DFT results

Task: estimate the PBEsol on HSE06 geometries result for the vacancy-vacancy pair (VSn–VO) in rutile stannic oxide (charge -1, spin 1/2, about C1 symmetry, nucleus: Sn with 6 O at 2.02 to 2.08 Å, 3.93 Å from the atom with the most spin) (remark: the isotropic part lacks core polarization).
Answer: isotropic ¹¹⁹Sn hyperfine coupling constant A_iso 32.4 MHz and anisotropic part (A∥ − a)/2 of the ¹¹⁹Sn hyperfine interaction -0.42 MHz

Task: estimate the harmonic transition-state theory on rev-vdW-DF2 result for N(CH3)2 ligand loss, Al(N(CH3)2)F2* → AlF2* + N(CH3)2*, on the Al/Ni-terminated (110) face of NiAl (remark: this method missed its lab check on barriers).
Answer: log10 of the forward rate coefficient in s⁻¹ at 200 °C 3.6, log10 of the forward rate coefficient in s⁻¹ at 300 °C 5.4, log10 of the forward rate coefficient in s⁻¹ at 400 °C 6.6, log10 of the backward rate constant in site⁻¹ s⁻¹ at 300 °C and unit coverages 11.6 and log10 γ at 300 °C, γ = reaction probability per gas-surface collision 0.0

Task: estimate the r2SCAN+rVV10 result for a free-standing β-Ga2O3 (001) slab (C2/m phase) with 6 cation layers (indices based on a 12.2 × 3.0 × 5.8 Å unit cell, 2×1 supercell, coverage of 2 H2O per 37 Å² on each side) (remark: not checked against measurements; sensitive to the arrangement of H).
Answer: abs. face-to-face vacuum-level offset 0.00 eV and change in ionization potential relative to the bare film (from the bulk VBM, averaged over both surfaces) -2.66 eV

Task: estimate the r2SCAN+rVV10 result for an individual Cu atom on an uncovered RuO2(110) substrate (remark: this method missed its lab check on metal adatoms; the slab's magnetism may be an artefact).
Answer: atomic adsorption energy with respect to the isolated atom (negative means binding) -2.640 eV

Q: What does r2SCAN+SOC + Boltzmann transport with a constant mean free path give for hexagonal Zr-Sn compound Zr5Sn4 (#193) (crystal structure from r2SCAN) (remark: not checked against measurements)?
A: The orbital MR (B ⊥ I, Bλ = 100 T nm, three-axis average) is 5.1 %, the orbital MR (B ⊥ I, Bλ = 1000 T nm, three-axis average) is 94 %, the longitudinal orbital magnetoresistance Δρ/ρ at Bℓ = 100 T nm, averaged over three axes is 1.8 % and the longitudinal orbital magnetoresistance Δρ/ρ at Bℓ = 1000 T nm, averaged over three axes is 24 %.

Q: What does r2SCAN give for P on Ge's site next to a vacancy of Ge in diamond-cubic Ge (Fd-3m) (at the measured lattice, charge -1) (remark: such values missed their lab check; the ground state's spin is unsure; one k-point can split like atoms by about 0.3 eV)?
A: The Ge 2p E_B(defective) − E_B(pristine) in the initial-state picture for an atom 2.6 Å from the defect centre is -0.80 eV, the average change in germanium 2p binding energy from its perfect-crystal value for 2 atoms 2.7 Å from the defect center (initial-state approximation) is 0.01 eV, the average change in germanium 2p binding energy from its perfect-crystal value for 3 atoms 3.0 Å from the defect center (initial-state approximation) is 0.01 eV, the average change in germanium 2p binding energy from its perfect-crystal value for 2 atoms 3.9 Å from the defect center (initial-state approximation) is -0.01 eV, the initial-state chemical shift of the germanium 2p binding energy with respect to the defect-free host, averaged over 2 atoms 4.1 Å from the defect centre (3rd of 3 environments at that distance in descending order of value) is -0.40 eV and the mean initial-state Ge 2p binding energy shift from the pristine crystal for 2 atoms at 4.1 Å from the defect centre, 2nd highest in value of 3 inequivalent sets there is -0.30 eV.

Q: What does harmonic transition-state theory on rev-vdW-DF2 give for the surface step CH3C(CH2)OH* + O* → CH3C(CH)OH* + OH* on the (0001) face of ruthenium (remark: this method missed its lab check on barriers)?
A: The log10 k_fwd (s⁻¹ per site, unit coverages) at 200 °C is 0.1, the log10 k_fwd (s⁻¹ per site, unit coverages) at 300 °C is 2.4, the log10 k_fwd (s⁻¹ per site, unit coverages) at 400 °C is 4.0 and the log10 of the backward rate constant in site⁻¹ s⁻¹ at 300 °C and unit coverages is 4.5.

Q: What does HSE06-D3(BJ)//r2SCAN+rVV10 give for the etch step (*Si)SiF3 + H(g) → *Si• + SiHF3(g) (H• breaking the last Si-Si back bond) on Si(111) whose top-layer Si atoms each carry one H (1.15 nm² supercell) (remark: not checked against measurements)?
A: The energy change of reaction, separated reactants to products after desorption is -0.89 eV, the reaction energy from the separated reactants to the adsorbed products, before desorption is -1.17 eV and the desorption energy (E_des) of the gas-phase product is 0.28 eV.

Task: estimate the rev-vdW-DF2 result for the dissociation of MoOBr* into MoBr* and O* on the Si-terminated (112) surface of tetragonal MoSi2 precovered with 12.1 O atoms/nm² (supercell area of 1.24 nm²) (remark: this method missed its lab check on clean surfaces' barriers; the layer has a lower arrangement that the search missed; the barrier may be too high, as the path starts above the reactants' lowest state; the surface itself rearranges; the layer rearranges into a higher form than its reference, and a lower one may exist; may include a further rebuilding of the surface).
Answer: change in apparent activation energy relative to the clean surface, both measured from the gas phase 3.13 eV

Task: estimate the B2GP-PLYP-D3(BJ)//ωB97X-D3(BJ) result for the EI fragmentation W(CO)(NH3) + e⁻ → [CO]⁺ + W(NH3) + 2e⁻ (gas phase) (remark: not checked against measurements).
Answer: 0 K thermochemical limit for the reaction 15.66 eV

Task: estimate the DD-r2SCAN result for a selenium substitutional on nitrogen (SeN) in β-silicon nitride (#176) (ground-state configuration in each charge state) (remark: a doubtful state; its two charges lie on unlike sites or axes; not checked against measurements).
Answer: (-/+) charge transition level above the VBM 4.47 eV, dε(+1/-1)/dP, referenced to the VBM 5 meV/GPa and rate of change with pressure of E_C − E_T for the (+1/-1) level 9 meV/GPa

Q: What does r2SCAN on r2SCAN+rVV10 geometries give for a vacuum-separated HfO2 (011) slab containing 8 cation planes and constructed from the non-centrosymmetric orthorhombic structure (space group Pca2_1) (c-axis polarization, NH-for-O substitution on both sides of the slab (3 per side, cell area 37 Å²)) (remark: not checked against measurements; includes the effect of the field from its faces' net charge)?
A: The area-normalized excess energy ΔE/2A (average of both faces, relative to the crystal and free NH3 and H2O at 0 K) is 3.174 J m⁻² and the total energy referenced to the monoclinic (P21/c) bulk crystal and isolated NH3 and H2O at T = 0 K is 981.3 meV per cation.

Task: estimate the r2SCAN+rVV10 result for Ruddlesden-Popper Ba3Ti2O7 ((001) film at -2% biaxial strain, space group I4/mmm) (remark: not checked against measurements).
Answer: strain energy referenced to the fully relaxed, stress-free cell 89.7 meV per formula unit and average in-plane stress σ_avg (> 0 for tension) -4.8 GPa

Q: What does transition-state theory on rev-vdW-DF2//r2SCAN+rVV10 give for the reaction [C6H4N3]* + Ru(EtCp)2 → EtCp* + [C6H4N3]Ru(EtCp)* (Ru(EtCp)2 = bis(ethylcyclopentadienyl)ruthenium) at a full inhibitor layer of benzotriazole (bound by benzotriazole → C6H4N3* + ½ H2; 5.0 per nm²), less one molecule per cell, on clean TiN (100) facet (10 Pa gas pressure, 1.78 nm² cell) (remark: not checked against measurements; from a constrained structure, not a true saddle; with estimated vibrations)?
A: The log10 of the first-order rate constant for reaction of the adsorbed species, in s⁻¹, at 250 °C is -77.3.

Task: estimate the scalar-relativistic LDA result for the Pd + Hf system (two neutral atoms in free space) (lowest-energy state found, with respect to the isolated atoms) (remark: not checked against measurements).
Answer: pair potential V(r) at r = 0.35 Å 10925.7 eV, pair potential V(r) at r = 0.4 Å 7461.1 eV, pair potential V(r) at r = 0.45 Å 5174.1 eV, pair potential V(r) at r = 0.5 Å 3631.4 eV, pair potential V(r) at r = 0.6 Å 1929.0 eV and pair potential V(r) at r = 0.7 Å 1093.0 eV

Q: What does PBEsol + Boltzmann transport with electron-phonon scattering give for Heusler ScCu2Ga (remark: the same calculation in r2SCAN missed its lab check on Hall coefficients for a constant mean free path)?
A: The initial slope dρ_H/dB of the ordinary Hall resistivity at 295 K (negative if electron-like) is 0.421 ×10⁻¹⁰ m³/C and the phonon-limited Hall mobility μ_H at 295 K is 2.4 cm²/(V s).

Q: What does LDA give for N-doped Pca2₁ HfO2 with N substituting on 3.12% of the anion sublattice and compensating O vacancies on 1.56% of O sites (zero stress, Hf32O61N2 supercell, homogeneous switching via Pbcm with O atoms crossing the cation planes) (remark: not checked against measurements)?
A: The transition-state energy for polarization switching, relative to the initial polar state is 176.5 meV per formula unit, the E_reversed − E_initial (dopants fixed in place) is 20.8 meV per formula unit and the half of the polarisation reversal 2P_s along the c-axis is 67.2 μC/cm².

Task: estimate the HSE06 result for V_O–H complex with a single H in low-density a-InGaZnO4 (density 4.75 g/cm³) (site-averaged, N = 7, first shell 2 In + 1 Ga, E_C − E_F = 0, w.r.t. ½O2 and ½H2) (remark: a learned potential made the glass; not checked against measurements).
Answer: formation energy of the defect in the +1 charge state 3.34 eV

Task: estimate the ωB97M-V//ωB97X-D3(BJ) result for the NiO + I⁺ + 2e⁻ channel in the electron ionization of gas-phase NiOI (remark: not checked against measurements; includes a large, rough spin-orbit shift).
Answer: 0 K thermochemical limit for the reaction 12.59 eV

Task: estimate the PBEsol + Landauer transport result for the Al impurity in the Σ19 (116)[1-10] symmetric tilt boundary of bcc molybdenum (substitutional solute on the Mo site, 3.27 atoms nm⁻²) (remark: the same calculation in r2SCAN missed its lab check on pure metals' clean boundaries; may not be converged).
Answer: RA_doped − RA_clean 0.052 fΩ m², areal resistance 0.872 fΩ m², average reflection probability R 52.6 % and Landauer conductance per unit cross-sectional area 0.6036 ×10¹⁵ S/m²

Q: What does RPBE give for Sb substituting for Si at the coincidence interface of tetragonal WSi2(110) with Si-terminated 3C-SiC(111) (one solute atom per 0.71 nm², matched at 4:9 surface cells, rotated by 0.2°, SiC strained by -1.7% and -2.5%) (remark: not checked against measurements; an idealized interface, with no sites tried inside the SiC)?
A: The lowest segregation energy, referenced to a substitutional site in bulk WSi2 (negative values favour segregation) is -1.55 eV.

Q: What does ωB97X-D3(BJ) give for gaseous HfF2Cl (name: chlorodifluorohafnium)?
A: The Hirshfeld charge q(Hf) is 0.76 e, the Hirshfeld atomic charge of each F is -0.27 e, the Hirshfeld charge q(Cl) is -0.21 e, the integrated spin density on the Hf atom (Hirshfeld partitioning) is 0.96, the unpaired spin population on each fluorine from Hirshfeld analysis is 0.01 and the integrated spin density on the Cl atom (Hirshfeld partitioning) is 0.02.

Q: What does HSE06 + transition-state theory with r2SCAN prefactors give for interstitial H in amorphous Ga-Zn-O with an Ga/Zn atomic ratio of 2/1 (168-atom model no. 3) (remark: a learned potential made the glass; the activation energy is too high, to judge by measurements)?
A: The log10 D (cm²/s) at 100 °C, E_F at the CBM, with trapping in charge state -1 is -19.0, the log10 D (cm²/s) at 200 °C, E_F at the CBM, with trapping in charge state -1 is -15.4, the log10 D (cm²/s) at 300 °C, E_F at the CBM, with trapping in charge state -1 is -13.0 and the log10 D (cm²/s) at 400 °C, E_F at the CBM, with trapping in charge state -1 is -11.3.

Q: What does LAK on r2SCAN geometries give for a Zn atom (bonded to 4 O; 3.12 Å from the defect) at interstitial H (charge -1; as H on metal; nearest metals Zn at 1.8 Å, In at 1.9 Å, In at 2.8 Å, Zn at 3.1 Å and Ga at 3.3 Å) in amorphous phase of In-Ga-Zn-O with 3:1:2 cation stoichiometry (remark: such values missed their lab check; a learned potential made the glass; usually not the lowest form at this charge)?
A: The nuclear quadrupole coupling constant C_Q of ⁶⁷Zn is -15.8 MHz.